First-principles data

* tetragonal AgInGeS4 (space group I-4): r2SCAN shear modulus G 18.8 GPa, Young's modulus 47.8 GPa, Poisson's ratio (μ) 0.27, density ρ 4.28 g cm⁻³, B 35.1 GPa, A^U 0.92
* TiNi$_5$Al$_2$ (space group I4/mmm, No. 139): r2SCAN shear modulus G 85.2 GPa, Young's modulus 223 GPa, Poisson's ratio (μ) 0.31, density ρ 7.07 g cm⁻³, B 192 GPa, A^U 2.4
* Yb$_3$Ni$_6$Si$_2$ (space group Im-3m, No. 229): r2SCAN shear modulus G 67.7 GPa, Young's modulus 169 GPa, Poisson's ratio (μ) 0.25, density ρ 9.45 g cm⁻³, B 113 GPa, A^U 0.33
* Sc2MgAu (space group P4/mmm): r2SCAN shear modulus G 52.7 GPa, Young's modulus 130 GPa, Poisson's ratio (μ) 0.23, density ρ 6.35 g cm⁻³, B 81.6 GPa, A^U 0.74